Formula & Symmetry & Case & Method & Remark & Result & expt. \\
\hline
a 2-atom Ru cluster on bare rutile TiO2(110) & - & lowest form found, unreacted with the surface & r2SCAN+rVV10 & this method missed its lab check; the intact adatom is only metastable; depends on the slab's thickness & −E_form per atom of the adsorbed cluster, relative to isolated adatoms (positive = stable) 0.98 eV; E_detach (one atom to an isolated adatom) 1.97 eV & - \\
wurtzite AlN & P63mc & Y on Al's site next to a vacancy of Al, charge -1, spin 1, about Cs symmetry, nucleus: Al with 4 N at 1.86 to 1.90 Å, 1.86 Å from the atom with the most spin, mean of 2 alike & HSE06 & the isotropic part lacks core polarization & ²⁷Al Fermi contact coupling A_iso -13.5 MHz; b(²⁷Al) = (A_∥ − A_iso)/2 0.59 MHz & - \\
a single Rh adatom at a B step (with a triangular microfacet) of Al(111) & - & - & transition-state theory on PBEsol with r2SCAN+rVV10's prefactor & the same calculation in r2SCAN+rVV10 missed its lab check on barriers; the adatom is metastable, as it's lower once it enters or rearranges the surface & downhill hop rate across the step edge, per path, 25 °C 9600 s⁻¹; downhill hop rate across the step edge, per path, 100 °C 490000 s⁻¹; downhill hop rate across the step edge, per path, 250 °C 4.3e+07 s⁻¹; downhill hop rate across the step edge, per path, 400 °C 5.1e+08 s⁻¹ & - \\
interstitial O near the interface of SiO2 on 4H-SiC(11-20) & - & 0.8 Å into the amorphous SiO2 from interface 1, bonded to 2 Si at charge +1, bonded to 2 Si at charge -2, Fermi level at the VBM of 4H-SiC, against O2 molecules & HSE06 & one site in one model; the defect moves or rebonds away from this site; a charge may be bound only by the small cell; not checked against measurements & E_form(q = +1) 0.51 eV & - \\
nitrogen on the oxygen site near the interface of a-Al2O3 on a-In3GaZn2O8 & - & 0.1 Å from interface 1 in a-In3GaZn2O8, coordinated by 1 Al, 1 Ga and 1 In & HISS & one site in one model; one charge is only metastable; the glass itself may hold the carrier; includes a wider rearrangement of the stack; an unsure charge correction; its depth differs with its charge; the same calculation in HSE06 missed its lab check & E_t − E_v (+3/+2), a-In3GaZn2O8 3.26 eV & - \\
hydroxylated bixbyite In2O3(111), with 3.4 bridging OH per nm² & - & reaction O-InMe2* → O-In(CH2)* + CH4 (hydrogen transfer between ligands; following O-H* + InMe3 → O-InMe2* + CH4; the grafted In is bonded to one O and one OH of the surface), 1.78 nm² cell & r2SCAN+rVV10 & not checked against measurements; a spin crossing wasn't calculated; charge probably enters the slab's conduction band, so it's sensitive to the k-mesh and method & reverse barrier from an intermediate 0.78 eV & - \\
RuSi & Pm-3m & Al migration by the vacancy mechanism, on Si's site, paired with a vacancy of Si & RPBE on r2SCAN geometries & not checked against measurements & solute–vacancy binding energy (positive = attractive) -0.05 eV & - \\
sodium chloride & #225 & - & r2SCAN & - & cell parameter a 5.597 Å & a = 5.63 Å (X-ray diffraction) \\
hydroxylated α-Al2O3(0001), with 15.3 bridging OH per nm² & - & band of the O-H stretch of weakly hydrogen-bonded OH bonded to two Al (the higher in wavenumber of 2 such; one mode per cell) at the reacting site before the step O-SiMe3* + TiCl4 → O-TiCl3* + SiMe3Cl (earlier: SiMe3(NMe2) binds at O-H and loses NMe2 as HNMe2), 1.4 nm² cell & r2SCAN+rVV10 & not checked against measurements & IR band intensity per simulation cell (electric field along the surface normal) 57 km/mol & - \\
gaseous SbCl3(py) & - & name: trichloro(pyridine)antimony & binary-encounter-Bethe (BEB) theory on G0W0 levels//ωB97X-D3(BJ) & this method missed its lab check & peak value of the total electron ionisation cross-section Q_ion 28.4 Å² & - \\
reaction Ni(CH2CHCH2)(Cp)* → Ni(CH2CHCH2)* + (Cp)* on Al-terminated NiAl(100) & - & - & harmonic transition-state theory on RPBE//rev-vdW-DF2 & - & log10 of the forward rate coefficient in s⁻¹ at 200 °C 12.1; log10 of the forward rate coefficient in s⁻¹ at 300 °C 12.3; log10 of the forward rate coefficient in s⁻¹ at 400 °C 12.4; log10 of the reverse rate coefficient in s⁻¹ per surface site at 300 °C, for unit coverages of the reacting species 0.7; log10 of the probability of reaction per surface impingement from the gas at 300 °C 0.0 & - \\
reaction Ni(dmap)2* → Ni(dmap)* + dmap* on Ni/Si-terminated NiSi(111) precovered with 5.2 Cl per nm² & - & 1.54 nm² cell, dmap: 1-dimethylamino-2-propoxide & harmonic transition-state theory on rev-vdW-DF2 & this method missed its lab check on clean surfaces' barriers; the layer rearranges into a higher form than its reference, and a lower one may exist; the search may have missed a lower arrangement of the layer; a lower path may have been missed; may be too fast, as any rise to the separated fragments isn't counted & log10 of the forward rate coefficient in s⁻¹ at 200 °C 9.1; log10 of the forward rate coefficient in s⁻¹ at 300 °C 9.8; log10 of the forward rate coefficient in s⁻¹ at 400 °C 10.3; log10 of the probability of reaction per impinging gas molecule at 300 °C, provided the layer does not block it 0.0 & - \\
monoclinic hafnium oxide & - & W_Hf-V_Hf complex, charge -1, spin 1/2, about C1 symmetry, nucleus: Hf with 7 O at 2.05 to 2.26 Å, 3.63 Å from the atom with the most spin & DD-PBE0 on HSE06 geometries & this charge is never the stable one; the isotropic part lacks core polarization & isotropic hyperfine coupling constant of ¹⁷⁷Hf -1.63 MHz; ¹⁷⁷Hf anisotropic hyperfine parameter b (A∥ = a + 2b) 0.09 MHz & - \\
the gas-phase ligand exchange RuH(O)F3 + AlH3 → RuH2(O)F2 + AlH2F & - & - & PBE0-D3(BJ)//ωB97X-D3(BJ) & not checked against measurements; a species has a lower, rearranged form & Δ_rH(298 K) -220.9 kJ mol⁻¹ & - \\
Ir(111), with a quarter layer of O in fcc hollows (2×2) & - & Cl atom (bonded to Ge; 4.0 Å above the adsorbate-free surface's top heavy atom) of intact adsorbed GeCl4, coverage 0.98 per nm² & PBEsol ΔSCF on r2SCAN+rVV10 geometries & not checked against measurements; at best metastable, as a reacted form is lower & Cl 2p3/2 BE shift (after adding the work function of the surface without adsorbates, reference: Cl attached to Ge in GeCl4 vapor) -2.71 eV & - \\
Si0.5Ge0.5(100), with OH on each dimer's Si and H on its Ge, on alternate sides of the row & - & Al atom (in C2H6Al; bonded to 2 C, and to O of the surface) of the adsorbed product of the step O-H* + AlMe3 → O-AlMe2* + CH4, coverage 0.82 per nm² & r2SCAN on r2SCAN+rVV10 geometries & one random arrangement of the alloy; the product may have lower forms & ground-state q_Bader(Al) 2.30 e; atoms-in-molecules (AIM) charge on Al with the core vacancy present and its charge counted 2.39 e; Bader electron gain ΔN of the adsorbate in response to core ionization (overestimates the transferred charge) 0.33 & - \\
Si-O hydrolysis aided by F⁻ (aqueous, SiO2 modeled as the cluster Si(OSiH3)3-OH) & - & 3 additional explicit water molecules, 1 M etchant, associative pathway, not the lowest path found & ωB97M-V/SMD//B3LYP-D4 & this method missed its lab check & effective activation Gibbs energy at 25 °C (maximum rise above the lowest preceding minimum, reactants included) 75.4 kJ mol⁻¹ & - \\
palladium monosilicide & #62 & freestanding 1.68 nm (100) film, 24-atomic-layer slab, Si-terminated on both sides, unrelaxed spacing of 0.97 Å to the subsurface Pd layer, T = 300 K, transport along [010], projected onto atomic spheres & r2SCAN & - & G_layer/G_total (ballistic, layer 1 from the top, Si) 3.3 %; G_layer/G_total (ballistic, layer 2 from the top, Pd) 7.9 %; G_layer/G_total (ballistic, layer 3 from the top, Pd) 6.9 %; G_layer/G_total (ballistic, layer 4 from the top, Si) 2.2 %; G_layer/G_total (ballistic, layer 5 from the top, Si) 2.5 %; G_layer/G_total (ballistic, layer 6 from the top, Pd) 5.2 % & - \\
reaction N2* → 2 N* on Al/Cu-terminated θ-CuAl2(101) & - & - & rev-vdW-DF2 & not checked against measurements; the surface itself rearranges & energy change of the surface reaction, each species adsorbed on its own -2.48 eV & - \\
amorphous SiO2 with a surface fluorine density of 4.1 nm⁻² & - & Cl atom (bonded to Al) of intact adsorbed AlMe2Cl, adsorption density 0.69 nm⁻² & HSE06 ΔSCF on r2SCAN+rVV10 geometries & not checked against measurements; one small patch, and a learned potential made the glass; the surface is metastable, as it has a lower form; at best metastable, as a reacted form is lower & Cl 2p3/2 core-level shift vs. gas-phase dimethylaluminum chloride (Cl bonded to Al) -0.92 eV & - \\
otherwise H-terminated Si(110) & - & band of the antisymmetric Ge-H stretch of GeH3 bonded to Ge (one mode per cell) at the reacting site after the step Ge2H6(g) → GeH3* + GeH3* (at two bonded surface atoms (bare Si and bare Ge)), simulation cell of 1.3 nm² & rev-vdW-DF2 & the product may have lower forms & mean length of the bonds involved in the stretch 1.544 Å & - \\
scandium nitride & #225 & fully relaxed (111)[11-2] shear deformation & PBEsol & past the first instability in r2SCAN & shear stress based on instantaneous area at a shear strain γ of 52.5% 41.2 GPa & - \\
reconstructed β-Si3N4(0001) without any termination & - & one impact of a neutral 35 eV Ar atom, θ = 0°, aim point 0.1 Å from the topmost Si, impact parameter 0.10 Å to an Si 0.6 Å below the top and 1.66 Å to an N at the top, T = 0 K & r2SCAN+rVV10 on r2SCAN geometries & not checked against measurements; one trajectory, not a mean & permanent energy change of the relaxed substrate and any sputtered or scattered species at rest, referenced to the unbombarded substrate and free projectile 0.70 eV & - \\
hexagonal La2O3 & P-3m1 & Al on La's site next to Y on La's site, charge 0, C1 but nearly Cs symmetry, local vibrational mode: the 4th highest of 4 & r2SCAN & its lab check passed, but had no case like this & harmonic vibrational wavenumber 622 cm⁻¹ & - \\
YAG garnet & - & point defect Sr_Al, lattice site of multiplicity 16 and Wyckoff letter a, bonded to 6 O, bond lengths averaging 1.92 Å & r2SCAN & - & Bader charge on Sr for defect charge state q = +1 1.56 e; Bader charge on Sr for defect charge state q = -1 1.54 e & - \\
threefold-coordinated Ge with a dangling bond, bonded to two Ge and one Si, near the interface of SiO2 on strain-relaxed Si0.25Ge0.75(001) & - & 0.5 Å into the Si0.25Ge0.75 from interface 2, total charge 0, reaction: Ge• + HCl → Ge-Cl + H & r2SCAN+rVV10 & one path at one site in one model; a route with other bond changes is lower; not checked against measurements & energy barrier from the initial state to the transition state 1.21 eV; activation energy of the reverse reaction 0.07 eV & - \\
sinoite (disilicon dinitride oxide) & - & Al_Si-F_O complex, charge 0, atom: F with 1 Si at 1.70 Å and 1 Al at 1.83 Å, part of the defect & HSE06 ΔSCF on r2SCAN geometries & such values missed their lab check, which had only other elements & F 1s binding energy minus that of fluorine substituting for oxygen in charge state +1 -0.80 eV & - \\
otherwise clean (110)-oriented AlSb surface & - & reaction AsH2C(CH3)3(g) + CH3* → AsHC(CH3)3* + CH4(g) (exchange with a surface group; the molecule's H atom bonds to the surface group's C atom, and the rest of the molecule stays on the surface) at a surface Al atom, adjacent Sb-H group, surface supercell of 1.61 nm² & ωB97M-V//r2SCAN+rVV10 & not checked against measurements & adsorption energy before reaction, E(adsorbed) − E(separated) -1.32 eV; reaction energy ΔE, separated reactants → separated products -0.80 eV; reaction energy from separated reactants to adsorbed products, before desorption -1.09 eV; ΔE_des of the gaseous product 0.30 eV & - \\
HF2⁻-mediated aqueous cleavage, with NH4⁺, of the Si-Si bond of SiHF-Si on a cage edge, in a ten-atom silicon cluster model capped with H mimicking a (100) face & - & extra explicit H2O: 3, etchant: 1 mol/L, preassociated, mechanism: associative & ωB97M-V/SMD//B3LYP-D4 & this method missed its lab check & free energy of the pre-reaction complex with respect to the isolated reactants at 25 °C 21.6 kJ mol⁻¹; Gibbs energy of activation for TS1 measured from the separated reactants (Si-F formation and H transfer, 25 °C) 25.5 kJ mol⁻¹; G(first intermediate, adduct) − G(separated reactants) at 25 °C 12.4 kJ mol⁻¹; ΔG(IM2) relative to isolated reactants (bond cleaved, new group on central atom, T = 25 °C) 53.7 kJ mol⁻¹; Gibbs free energy of TS3 (Si–O bond formation with H transfer) relative to the separated reactants at 25 °C 59.2 kJ mol⁻¹; G(product complex) − G(separated reactants) at 25 °C -93.6 kJ mol⁻¹ & - \\
zinc-blende InP & F-43m & Ag on In's site, net spin 1 μB at charge -1 and 0 μB at charge -2 & DD-r2SCAN & such values missed their lab check & emission FWHM at 0 K for electron capture in charge state -1 0.12 eV; PL FWHM (0 K, hole capture, initial charge -2) 0.11 eV & - \\
trinickel silicide & #221 & interstitial lithium (Li_i) diffusion & RPBE on r2SCAN geometries & not checked against measurements & E_m in the (001) plane 0.22 eV; 3D migration barrier 0.56 eV; transition-state solution energy of Li, highest saddle, vs. elemental bulk Li 3.44 eV & - \\
one adsorbed Mo atom on a (111)-oriented Ag substrate compressed by 1.5% along both in-plane directions & - & - & RPBE & not checked against measurements & E_a for hopping along the fast-diffusion direction 0.024 eV & - \\